First-principles data

With PET-MAD-S 1.6 (machine-learned potential), we obtain for Zr3C2 (P-3m1, No. 164) a softest optical mode frequency at q = 0 (negative if unstable) of 118.0 cm^-1.

With rVV10, we obtain for α-CF4 (C2/c, No. 15) (at 1 GPa) a softest optical mode frequency at q = 0 (negative if unstable) of 51.64 cm^-1.